r²SCAN + a Boltzmann size-effect model predicts that Heusler ScCu2In in #225 ((111)-oriented single crystal, current in the (111) plane at 90° to [10-1], completely diffuse boundary scattering at the surfaces) (remark: not checked against measurements; its bulk resistivity comes from a calculation that missed its lab check) has a thin-film resistivity at 295 K (5 nm thick) of 31.4 μΩ cm, a thin-film resistivity at 295 K (10 nm thick) of 22.6 μΩ cm and a thin-film resistivity at 295 K (20 nm thick) of 18.0 μΩ cm. r²SCAN + a Boltzmann size-effect model gives LiAg2Al in #225 ((001) single crystal, transport along [110], fully diffuse surface scattering (p = 0)) (remark: not checked against measurements; its bulk resistivity comes from a calculation that missed its lab check) a thin-film resistivity at 295 K (5 nm thick) of 12.9 μΩ cm, a thin-film resistivity at 295 K (10 nm thick) of 9.13 μΩ cm and a thin-film resistivity at 295 K (20 nm thick) of 6.98 μΩ cm. r²SCAN + a Boltzmann size-effect model gives MgPd5P in #123 ((001) single crystal, transport along [100], fully diffuse surface scattering (p = 0)) (remark: not checked against measurements; its bulk resistivity comes from a calculation that missed its lab check) a thin-film resistivity at 295 K (5 nm thick) of 23.8 μΩ cm, a thin-film resistivity at 295 K (10 nm thick) of 18.8 μΩ cm and a thin-film resistivity at 295 K (20 nm thick) of 15.8 μΩ cm. r²SCAN + a Boltzmann size-effect model gives RhB in P63/mmc ((11-20) top surface, current along [0001], single crystal with fully diffuse surfaces) (remark: not checked against measurements; its bulk resistivity comes from a calculation that missed its lab check) a thin-film resistivity at 295 K (5 nm thick) of 14.5 μΩ cm, a thin-film resistivity at 295 K (10 nm thick) of 10.4 μΩ cm and a thin-film resistivity at 295 K (20 nm thick) of 8.12 μΩ cm. r²SCAN + a Boltzmann size-effect model predicts that Y2Rh3Ge in #166 ((10-10) single crystal, transport along [-12-10], fully diffuse surface scattering (p = 0)) (remark: not checked against measurements; its bulk resistivity comes from a calculation that missed its lab check) has a thin-film resistivity at 295 K (5 nm thick) of 60.8 μΩ cm, a thin-film resistivity at 295 K (10 nm thick) of 50.0 μΩ cm and a thin-film resistivity at 295 K (20 nm thick) of 44.5 μΩ cm. PBEsol + a Boltzmann size-effect model predicts that MnP-type palladium monosilicide (grain-boundary-free, perfectly rough surfaces (p = 0), orientationally averaged) (remark: not checked against measurements; its bulk resistivity comes from a calculation that missed its lab check) has a thin-film resistivity at 295 K (5 nm thick) of 28.1 μΩ cm, a thin-film resistivity at 295 K (10 nm thick) of 21.4 μΩ cm, a thin-film resistivity at 295 K (20 nm thick) of 17.8 μΩ cm and a thin-film resistivity at 295 K (50 nm thick) of 15.7 μΩ cm. PBEsol + a Boltzmann size-effect model predicts that LuCd2 in #191 ((10-10) single crystal, transport along [0001], fully diffuse surface scattering (p = 0)) (remark: not checked against measurements; its bulk resistivity comes from a calculation that missed its lab check; the phonons aren't converged; the lattice has imaginary phonons at 295 K in one or more functionals) has a thin-film resistivity at 295 K (5 nm thick) of 17.3 μΩ cm, a thin-film resistivity at 295 K (10 nm thick) of 15.1 μΩ cm and a thin-film resistivity at 295 K (20 nm thick) of 14.0 μΩ cm. PBEsol + a Boltzmann size-effect model gives Ti2AlN in P63/mmc (averaged over orientations, single crystal with fully diffuse surfaces) (remark: not checked against measurements; its bulk resistivity comes from a calculation that missed its lab check) a thin-film resistivity at 295 K (5 nm thick) of 32.2 μΩ cm, a thin-film resistivity at 295 K (10 nm thick) of 25.1 μΩ cm, a thin-film resistivity at 295 K (20 nm thick) of 21.4 μΩ cm and a thin-film resistivity at 295 K (50 nm thick) of 19.2 μΩ cm. RPBE + a Boltzmann size-effect model gives MgCu2 in Fd-3m (averaged over orientations, single crystal with fully diffuse surfaces) (remark: not checked against measurements; its bulk resistivity comes from a calculation that missed its lab check) a thin-film resistivity at 295 K (5 nm thick) of 12.4 μΩ cm, a thin-film resistivity at 295 K (10 nm thick) of 8.70 μΩ cm, a thin-film resistivity at 295 K (20 nm thick) of 6.65 μΩ cm and a thin-film resistivity at 295 K (50 nm thick) of 5.35 μΩ cm. RPBE + a Boltzmann size-effect model predicts that ScCu2Si2 in #139 (grain-boundary-free, perfectly rough surfaces (p = 0), orientationally averaged) (remark: not checked against measurements; its bulk resistivity comes from a calculation that missed its lab check) has a thin-film resistivity at 295 K (5 nm thick) of 27.7 μΩ cm, a thin-film resistivity at 295 K (10 nm thick) of 19.7 μΩ cm, a thin-film resistivity at 295 K (20 nm thick) of 15.3 μΩ cm and a thin-film resistivity at 295 K (50 nm thick) of 12.6 μΩ cm. PBEsol + a Boltzmann size-effect model predicts that CrB-type HfAl in Cmcm (averaged over orientations, single crystal with fully diffuse surfaces) (remark: not checked against measurements; its bulk resistivity comes from a calculation that missed its lab check) has a thin-film resistivity at 295 K (5 nm thick) of 53.7 μΩ cm, a thin-film resistivity at 295 K (10 nm thick) of 44.7 μΩ cm, a thin-film resistivity at 295 K (20 nm thick) of 40.2 μΩ cm and a thin-film resistivity at 295 K (50 nm thick) of 37.8 μΩ cm. RPBE + a Boltzmann size-effect model gives L12 TiRh3 (grain-boundary-free, perfectly rough surfaces (p = 0), orientationally averaged) (remark: not checked against measurements; its bulk resistivity comes from a calculation that missed its lab check) a thin-film resistivity at 295 K (5 nm thick) of 21.2 μΩ cm, a thin-film resistivity at 295 K (10 nm thick) of 17.5 μΩ cm, a thin-film resistivity at 295 K (20 nm thick) of 15.6 μΩ cm and a thin-film resistivity at 295 K (50 nm thick) of 14.5 μΩ cm. PBEsol + a Boltzmann size-effect model gives NbRh in #51 ((100) single crystal, transport along [010], fully diffuse surface scattering (p = 0)) (remark: not checked against measurements; its bulk resistivity comes from a calculation that missed its lab check; the lattice has imaginary phonons at 295 K in one or more functionals) a thin-film resistivity at 295 K (5 nm thick) of 35.8 μΩ cm, a thin-film resistivity at 295 K (10 nm thick) of 33.5 μΩ cm and a thin-film resistivity at 295 K (20 nm thick) of 32.4 μΩ cm. r²SCAN + a Boltzmann size-effect model gives NbPd2 in Immm ((101) top surface, current along [010], single crystal with fully diffuse surfaces) (remark: not checked against measurements; its bulk resistivity comes from a calculation that missed its lab check) a thin-film resistivity at 295 K (5 nm thick) of 19.4 μΩ cm, a thin-film resistivity at 295 K (10 nm thick) of 15.2 μΩ cm and a thin-film resistivity at 295 K (20 nm thick) of 12.9 μΩ cm. RPBE + a Boltzmann size-effect model gives L12 ZrIr3 (grain-boundary-free, perfectly rough surfaces (p = 0), orientationally averaged) (remark: not checked against measurements; its bulk resistivity comes from a calculation that missed its lab check) a thin-film resistivity at 295 K (5 nm thick) of 19.6 μΩ cm, a thin-film resistivity at 295 K (10 nm thick) of 15.5 μΩ cm, a thin-film resistivity at 295 K (20 nm thick) of 13.2 μΩ cm and a thin-film resistivity at 295 K (50 nm thick) of 11.9 μΩ cm. r²SCAN + a Boltzmann size-effect model predicts that CrB-type vanadium monoboride ((110)-oriented single crystal, current in the (110) plane at 90° to [001], completely diffuse boundary scattering at the surfaces) (remark: not checked against measurements; its bulk resistivity comes from a calculation that missed its lab check) has a thin-film resistivity at 295 K (5 nm thick) of 19.9 μΩ cm, a thin-film resistivity at 295 K (10 nm thick) of 14.7 μΩ cm and a thin-film resistivity at 295 K (20 nm thick) of 11.9 μΩ cm. r²SCAN + a Boltzmann size-effect model gives CrB-type NbB in Cmcm ((110) top surface, current in that plane and perpendicular to [001], single crystal with fully diffuse surfaces) (remark: not checked against measurements; its bulk resistivity comes from a calculation that missed its lab check) a thin-film resistivity at 295 K (5 nm thick) of 20.8 μΩ cm, a thin-film resistivity at 295 K (10 nm thick) of 15.2 μΩ cm and a thin-film resistivity at 295 K (20 nm thick) of 12.1 μΩ cm. r²SCAN + a Boltzmann size-effect model predicts that ScNi2Ga in #225 ((110)-oriented single crystal, current in the (110) plane at 90° to [1-10], completely diffuse boundary scattering at the surfaces) (remark: not checked against measurements; its bulk resistivity comes from a calculation that missed its lab check) has a thin-film resistivity at 295 K (5 nm thick) of 27.1 μΩ cm, a thin-film resistivity at 295 K (10 nm thick) of 24.5 μΩ cm and a thin-film resistivity at 295 K (20 nm thick) of 23.1 μΩ cm. r²SCAN + a Boltzmann size-effect model predicts that YPd2Si2 in #139 ((110) single crystal, transport along [1-11], fully diffuse surface scattering (p = 0)) (remark: not checked against measurements; its bulk resistivity comes from a calculation that missed its lab check) has a thin-film resistivity at 295 K (5 nm thick) of 19.2 μΩ cm, a thin-film resistivity at 295 K (10 nm thick) of 15.5 μΩ cm and a thin-film resistivity at 295 K (20 nm thick) of 13.5 μΩ cm. r²SCAN + a Boltzmann size-effect model gives B31 nickel monosilicide ((110)-oriented single crystal, current in the (110) plane at 90° to [001], completely diffuse boundary scattering at the surfaces) (remark: not checked against measurements; its bulk resistivity comes from a calculation that missed its lab check) a thin-film resistivity at 295 K (5 nm thick) of 20.5 μΩ cm, a thin-film resistivity at 295 K (10 nm thick) of 14.7 μΩ cm and a thin-film resistivity at 295 K (20 nm thick) of 11.6 μΩ cm. r²SCAN + a Boltzmann size-effect model predicts that Pd5AgP in #123 ((110) single crystal, transport along [1-10], fully diffuse surface scattering (p = 0)) (remark: not checked against measurements; its bulk resistivity comes from a calculation that missed its lab check) has a thin-film resistivity at 295 K (5 nm thick) of 25.3 μΩ cm, a thin-film resistivity at 295 K (10 nm thick) of 17.3 μΩ cm and a thin-film resistivity at 295 K (20 nm thick) of 13.0 μΩ cm. r²SCAN + a Boltzmann size-effect model predicts that CsCl-type LuPd in Pm-3m ((110) top surface, current along [001], single crystal with fully diffuse surfaces) (remark: not checked against measurements; its bulk resistivity comes from a calculation that missed its lab check) has a thin-film resistivity at 295 K (5 nm thick) of 13.2 μΩ cm, a thin-film resistivity at 295 K (10 nm thick) of 10.6 μΩ cm and a thin-film resistivity at 295 K (20 nm thick) of 9.16 μΩ cm. r²SCAN + a Boltzmann size-effect model gives Mg2Cu in #70 ((111) top surface, in-plane current perpendicular to [1-10], single crystal, fully diffuse surfaces, axes chosen so that a < b < c) (remark: not checked against measurements; its bulk resistivity comes from a calculation that missed its lab check) a thin-film resistivity at 295 K (5 nm thick) of 22.5 μΩ cm, a thin-film resistivity at 295 K (10 nm thick) of 15.6 μΩ cm and a thin-film resistivity at 295 K (20 nm thick) of 11.6 μΩ cm. r²SCAN + a Boltzmann size-effect model gives 9R lithium in #166 (grain-boundary-free, perfectly rough surfaces (p = 0), orientationally averaged) a thin-film resistivity at 295 K (5 nm thick) of 18.5 μΩ cm, a thin-film resistivity at 295 K (10 nm thick) of 13.9 μΩ cm, a thin-film resistivity at 295 K (20 nm thick) of 11.5 μΩ cm and a thin-film resistivity at 295 K (50 nm thick) of 10.0 μΩ cm.